First-principles data

crystal & symmetry & system & theory & remark & result & measured \\
\hline
monoclinic ordered GaTeBr$_{0.5}$I$_{0.5}$ & Cm & - & rVV10 & - & softest optical mode frequency at q = 0 (negative if unstable) 32.45 cm^-1 & - \\
tetragonal Cu-Pt-Cd compound CuPtCd$_{4}$ & P4/mmm & - & HISS & - & calculated bandgap energy 0.00 eV & - \\
monoclinic barium zinc bismuth phosphide (Ba$_{4}$Zn$_{2}$Bi$_{3}$P) & Cm & - & MACE-MPA-0 (machine-learned potential) & - & softest optical mode frequency at q = 0 (negative if unstable) 38.47 cm^-1 & - \\
tetragonal Mg-Y-Ni compound Mg$_{2}$YNi$_{2}$ & I4/mmm & - & HISS & - & softest optical mode frequency at q = 0 (negative if unstable) 93.12 cm^-1 & - \\
cubic Hf-Ni-Ga compound HfNi$_{2}$Ga & Fm-3m & in the TiNi$_{2}$Ga lattice & WC & - & mean density of states in a window of roughly ±0.2 eV centred on E$_{F}$ 0.668 states/eV per atom; average band velocity magnitude at E$_{F}$ 3.562 10⁵ m/s; highest spin moment of any atom 0.000 μB & - \\
hexagonal AsTeF & P6$_{3}$mc & - & SOGGA & - & electron effective mass 0.24 m₀ & - \\
wurtzite SiC & - & uniaxial strain ε = +1% along [11-20] & HSE06 & - & calculated bandgap energy 3.19 eV & unstrained SiC (2H, P63mc): band gap 3.2 eV \\
monoclinic cesium sodium zinc oxide (CsNaZnO$_{2}$) & C2/c & - & r2SCAN & - & cell volume per atom 16.5 Å^3/atom & - \\
orthorhombic cadmium aluminum oxide (CdAl$_{2}$O$_{4}$) & Pnma & - & r2SCAN & - & formation enthalpy -2.67 eV per atom & CdAl2O4 (phase not stated): formation enthalpy -1919 kJ/mol (298 K) \\
cubic Li-Zr-Pt-Ga compound LiZrPtGa & F-43m & - & r2SCAN & - & cell volume per atom 15.7 Å^3/atom & - \\
rhombohedral ordered In$_{0.6}$Al$_{0.4}$As$_{0.2}$Sb$_{0.8}$ & R3m & - & B1WC & - & calculated smallest valence-to-conduction band gap at the same k-point 0.347 eV & - \\
cubic Ti-Ir compound TiIr & Pm-3m & - & HSE06 & - & calculated bandgap energy 0.00 eV & TiIr (phase not stated): band gap 0 eV (a metal, no gap) \\
InVO4 & Cmcm & - & r2SCAN+rVV10 & doubtful: it includes the strain energy of another functional's geometry & formation enthalpy -2.31 eV per atom & - \\
monoclinic Al-Co-Pt compound AlCo$_{3}$Pt$_{2}$ & P2/m & - & PBEsol & - & bulk modulus B 215 GPa & - \\
orthorhombic Nb-Ta-Cr compound NbTaCr & Imma & - & r2SCAN & - & cell volume per atom 16.4 Å^3/atom & - \\
Zn2Hg4TeSe5 & Cm & - & SevenNet-0 (machine-learned potential) & - & formation enthalpy -0.35 eV per atom & - \\
rhombohedral ordered Sc$_{0.5}$Al$_{0.5}$N & R-3m & +3% biaxial (0001) strain at constant perpendicular cell length & HSE06 & - & calculated smallest valence-to-conduction band gap at the same k-point 2.888 eV & - \\
CsTlTiCl5Br & Imm2 & - & SevenNet-0 (machine-learned potential) & - & bulk modulus B 8 GPa & - \\
α-SrSiO3 & C2/c & -0.8% biaxial strain in the (100) plane & r2SCAN & - & E(ε) − E(0) 0.976 meV per atom; mean in-plane stress σ$_{∥}$ (positive = tensile) -1.326 GPa & - \\
Au2AlGaS4 & I-4 & - & EV93 & doubtful & orientationally averaged electronic relative permittivity ε$_{r}$,∞ 7.473; long-wavelength index of refraction (isotropic average) 2.734 & - \\
rhombohedral ordered Mg$_{0.25}$Cd$_{0.5}$Zn$_{0.25}$O & R3m & - & r2SCAN & - & cell volume per atom 13.9 Å^3/atom & - \\
orthorhombic Nb-Ru-Al compound Nb$_{3}$Ru$_{4}$Al & Cmmm & - & r2SCAN & - & formation enthalpy -0.46 eV per atom & - \\
orthorhombic vanadium tungsten boride (VWB$_{2}$) & Amm2 & pressurized to 10 GPa & HSE06 & - & softest optical mode frequency at q = 0 (negative if unstable) 230.6 cm^-1 & - \\
hexagonal Y-Sc-Ga compound Y$_{2}$ScGa$_{6}$ & P6/mmm & - & optB88-vdW & - & cell volume per atom 20.4 Å^3/atom & - \\
MgNiTh2N4 & Pmm2 & +1.5% shear strain between [001] and [100] & PET-MAD-S 1.6 (machine-learned potential) & - & E(ε) − E(0) 0.433 meV per atom; τ 0.545 GPa & - \\
monoclinic ordered Cd$_{0.25}$Hg$_{0.25}$Zn$_{0.5}$S & Cm & pressurized to 2 GPa & SevenNet-0 (machine-learned potential) & without LO-TO splitting & highest Γ-point phonon frequency 295 cm^-1 & - \\
Cu4Si & I4/m & +2.25% uniaxial strain along [001], other dimensions held & HSE06 & - & calculated bandgap energy 0.00 eV & - \\
tetragonal Na$_{2}$GeMoN$_{4}$ & I-4 & uniaxial strain ε = +1.6% along [001] & PET-OMat-S+D3(BJ) (machine-learned potential) & - & E(ε) − E(0) 0.673 meV per atom; uniaxial stress σ (positive in tension) 0.992 GPa & - \\
Ba2BiTaO6 & C2/m & -1% uniaxial strain along [001] & r2SCAN & - & maximum first-shell O–neighbour separation r$_{max}$ 1.997 angstrom; mean lateral strain ε$_{lat}$ 0.355 % & - \\
NiRhF6 & R-3 & +2.4% biaxial strain in the (0001) plane, other dimensions held & HSE06 & - & net magnetization 0.38 μB per atom & - \\
hexagonal strontium nickel copper antimonide (Sr$_{2}$NiCuSb$_{2}$) & P-6m2 & (0001) biaxial strain, ε = -2.4% & TASK & - & calculated bandgap energy 0.00 eV & - \\
hcp Cd & - & - & r2SCAN & doubtful: two programs disagree under PBEsol; without LO-TO splitting & highest Γ-point phonon frequency 85 cm^-1 & - \\